Simulation summary

Formula & Space group & Method & Result \\
\hline
CaIr$_2$Zn$_3$ & Cmcm & r2SCAN & average net Bader charge per Ca atom 1.42 e; average net Bader charge per Ir atom -1.11 e; average net Bader charge per Zn atom 0.26 e \\
C$_{14}$H$_{14}$Cl$_4$O & P-1 & r2SCAN+rVV10 & average net Bader charge per C atom 0.11 e; average net Bader charge per H atom 0.05 e; average net Bader charge per O atom -1.20 e; average net Bader charge per Cl atom -0.26 e \\
C$_2$H$_4$ONF & P-1 & r2SCAN+rVV10 & average net Bader charge per C atom 1.04 e; average net Bader charge per H atom 0.31 e; average net Bader charge per O atom -1.27 e; average net Bader charge per N atom -1.35 e; average net Bader charge per F atom -0.68 e \\
Sr$_5$Mg$_4$In & P4/mmm & r2SCAN & average net Bader charge per Sr atom 1.17 e; average net Bader charge per Mg atom -1.07 e; average net Bader charge per In atom -1.55 e \\
C$_{18}$H$_{22}$Cl$_4$N$_6$O$_4$Pt & P-1 & r2SCAN+rVV10 & average net Bader charge per Pt atom 1.22 e; average net Bader charge per C atom 0.21 e; average net Bader charge per O atom -0.49 e; average net Bader charge per N atom -0.73 e; average net Bader charge per H atom 0.14 e; average net Bader charge per Cl atom -0.45 e \\
Mn$_3$VO$_8$ & Cmc2$_1$ & r2SCAN+U & average net Bader charge per Mn atom 2.00 e; average net Bader charge per V atom 2.25 e; average net Bader charge per O atom -1.03 e \\
hafnium silicon selenide & P4/nmm & r2SCAN & average net Bader charge per Hf atom 1.76 e; average net Bader charge per Si atom -0.66 e; average net Bader charge per Se atom -1.10 e \\
EuSeO4 & Cmcm & r2SCAN & average net Bader charge per Eu atom 1.75 e; average net Bader charge per Se atom 2.92 e; average net Bader charge per O atom -1.17 e \\
TlAgMg2F6 & Fm-3m & r2SCAN & average net Bader charge per Tl atom 0.88 e; average net Bader charge per Ag atom 0.80 e; average net Bader charge per Mg atom 1.80 e; average net Bader charge per F atom -0.88 e \\
RbThTe$_2$Cl & P2$_1$/m & r2SCAN+rVV10 & average net Bader charge per Rb atom 0.83 e; average net Bader charge per Th atom 2.17 e; average net Bader charge per Te atom -1.13 e; average net Bader charge per Cl atom -0.74 e \\
Y5Mo2C7 & Cmmm & r2SCAN & average net Bader charge per Y atom 1.72 e; average net Bader charge per Mo atom 0.78 e; average net Bader charge per C atom -1.45 e \\
SrSnOSe & Pnma & r2SCAN+rVV10 & average net Bader charge per Sr atom 1.57 e; average net Bader charge per Sn atom 0.93 e; average net Bader charge per O atom -1.40 e; average net Bader charge per Se atom -1.10 e \\
Y3ScC2S2 & P3m1 & r2SCAN & average net Bader charge per Y atom 1.87 e; average net Bader charge per Sc atom 1.80 e; average net Bader charge per C atom -2.25 e; average net Bader charge per S atom -1.44 e \\
HfTi$_2$Ni$_2$Pd$_2$As$_4$ & Pm & r2SCAN & average net Bader charge per Hf atom 1.70 e; average net Bader charge per Ti atom 1.47 e; average net Bader charge per Ni atom -0.20 e; average net Bader charge per Pd atom -0.47 e; average net Bader charge per As atom -0.82 e \\
NaGd2CuS4 & Cmcm & r2SCAN & average net Bader charge per Na atom 0.89 e; average net Bader charge per Gd atom 1.90 e; average net Bader charge per Cu atom 0.43 e; average net Bader charge per S atom -1.28 e \\
UMn$_4$P$_2$ & P4$_2$/mnm & r2SCAN & average net Bader charge per U atom 1.41 e; average net Bader charge per Mn atom 0.38 e; average net Bader charge per P atom -1.45 e \\
Rb$_2$BaPbSb$_2$ & Pmc2$_1$ & r2SCAN+rVV10 & average net Bader charge per Rb atom 0.71 e; average net Bader charge per Ba atom 1.28 e; average net Bader charge per Pb atom -0.02 e; average net Bader charge per Sb atom -1.34 e \\
WIr2Pt4 & C2/m & r2SCAN & average net Bader charge per W atom 1.41 e; average net Bader charge per Ir atom -0.22 e; average net Bader charge per Pt atom -0.24 e \\
Sr$_2$PdGa & R3m & r2SCAN+rVV10 & average net Bader charge per Sr atom 1.01 e; average net Bader charge per Pd atom -1.40 e; average net Bader charge per Ga atom -0.63 e \\
CH$_6$LiN$_5$O$_5$ & P2$_1$/c & r2SCAN+rVV10 & average net Bader charge per Li atom 0.90 e; average net Bader charge per C atom 1.46 e; average net Bader charge per O atom -0.96 e; average net Bader charge per N atom -0.27 e; average net Bader charge per H atom 0.64 e \\
magnesium metagermanate & Pmma & r2SCAN & average net Bader charge per Mg atom 1.77 e; average net Bader charge per Ge atom 2.45 e; average net Bader charge per O atom -1.41 e \\
BiFe$_2$CmO$_6$ & Pmc2$_1$ & r2SCAN+U & average net Bader charge per Bi atom 1.96 e; average net Bader charge per Fe atom 1.89 e; average Bader charge of Cm 2.13 e; average net Bader charge per O atom -1.31 e \\
KLi$_2$RhF$_6$ & C2/c & r2SCAN & average net Bader charge per K atom 0.91 e; average net Bader charge per Li atom 0.92 e; average net Bader charge per Rh atom 1.66 e; average net Bader charge per F atom -0.73 e \\
VO(HPO$_4$)·4H$_2$O & P-1 & r2SCAN+U+rVV10 & average net Bader charge per V atom 2.18 e; average net Bader charge per H atom 0.64 e; average net Bader charge per P atom 3.88 e; average net Bader charge per O atom -1.32 e \\
C$_9$H$_{19}$BN$_4$O$_5$ & Cc & r2SCAN+rVV10 & average net Bader charge per C atom 0.29 e; average net Bader charge per H atom 0.18 e; average net Bader charge per B atom 2.42 e; average net Bader charge per O atom -1.12 e; average net Bader charge per N atom -0.70 e \\
CsNpO2(CO3) & P63/mmc & r2SCAN+U & average net Bader charge per Cs atom 0.91 e; average net Bader charge per Np atom 2.65 e; average net Bader charge per C atom 2.35 e; average net Bader charge per O atom -1.18 e \\
IrTeSe$_4$ & C2/m & r2SCAN+rVV10 & average net Bader charge per Ir atom 0.28 e; average net Bader charge per Te atom 0.77 e; average net Bader charge per Se atom -0.26 e \\
Zr$_3$Ni$_2$RhAl$_3$ & P-62m & r2SCAN & average net Bader charge per Zr atom 1.52 e; average net Bader charge per Ni atom -2.22 e; average net Bader charge per Rh atom -3.44 e; average net Bader charge per Al atom 1.10 e \\
Pd4AuAs & C2/m & r2SCAN & average net Bader charge per Pd atom -0.03 e; average net Bader charge per Au atom -0.17 e; average net Bader charge per As atom 0.28 e \\
antifluorite dilithium sulfide & Fm-3m & r2SCAN & average net Bader charge per Li atom 0.88 e; average net Bader charge per S atom -1.76 e \\
SrPtSn$_2$Si & I4mm & r2SCAN & average net Bader charge per Sr atom 1.42 e; average net Bader charge per Pt atom -1.62 e; average net Bader charge per Sn atom 0.17 e; average net Bader charge per Si atom -0.14 e \\
C16H14BrNO2 & P21 & r2SCAN+rVV10 & average net Bader charge per C atom 0.18 e; average net Bader charge per H atom 0.06 e; average net Bader charge per O atom -1.16 e; average net Bader charge per N atom -1.30 e; average net Bader charge per Br atom -0.09 e \\